First-principles data

ordered LaY<sub>2</sub>Sn<sub>0.5</sub>Si<sub>0.5</sub>C (space group I4/mmm) | DFT-PBEsol (remark: doubtful: the cell and its end members may not have kept one structure) | ΔH<sub>mix</sub> relative to Y<sub>6</sub>SnSiC<sub>2</sub> (Fm-3m) and La<sub>6</sub>SnSiC<sub>2</sub> (Fm-3m) 38.41 meV/atom
ordered La<sub>2</sub>YSn<sub>0.5</sub>Si<sub>0.5</sub>C (space group I4/mmm) | PET-MAD-S 1.6 (machine-learned potential) (remark: doubtful: the cell and its end members may not have kept one structure) | ΔH<sub>mix</sub> relative to Y<sub>6</sub>SnSiC<sub>2</sub> (Fm-3m) and La<sub>6</sub>SnSiC<sub>2</sub> (Fm-3m) 16.30 meV/atom